DFT results

| Compound | Symmetry | Method | Transverse elastic wave velocity in the polycrystal [km/s] | Elastic Debye temperature θ$_D$ [K] |
|---|---|---|---|---|
| Al$_4$PAs$_2$Sb | R3m | PBE | 3.281 | 374.1 |
| Ba$_2$SrCa$_{15}$ | C2/m | MACE-MPA-0 (machine-learned potential) | 1.889 | 176.6 |
| Al$_2$InGa$_3$As$_2$N$_4$ | P1 | PBEsol | 3.490 | 472.3 |
| Hg4Te3Se | P-43m | Stillinger-Weber (force field) | 1.368 | 143.8 |
| Sc$_5$InY$_2$N$_8$ | Pm | PET-OMat-S (machine-learned potential) | 4.824 | 684.4 |
| Ti4Fe3Co | Im-3m | PET-OMat-S (machine-learned potential) | 3.420 | 484.6 |
| Si4SnGe3 | P-43m | PBE | 3.518 | 404.8 |
| Y$_3$Sc$_3$FeSbP | Pm | PET-OMat-S (machine-learned potential) | 2.707 | 316.2 |
| Zn$_4$Te$_3$Se | P-43m | MACE-MPA-0 (machine-learned potential) | 1.997 | 218.2 |
| SiGe$_3$N$_4$O$_2$ | P1 | MACE-MPA-0 (machine-learned potential) | 3.912 | 539.2 |
| La2YS3 | Immm | PET-OMAD-S (machine-learned potential) | 2.373 | 279.1 |
| BaSeS | Cc | PBE+D3 | 1.694 | 179.6 |
| In$_2$AlGaO$_6$ | Cm | MACE-MPA-0 (machine-learned potential) | 3.243 | 464.7 |
| CaHfSi2 | Amm2 | LDA | 3.377 | 420.1 |
| Cd6SeS2Te3 | P31m | PET-OMat-S (machine-learned potential) | 1.594 | 168.6 |
| Al$_4$PAs$_3$ | Pmm2 | PET-OMAD-S (machine-learned potential) | 3.310 | 390.3 |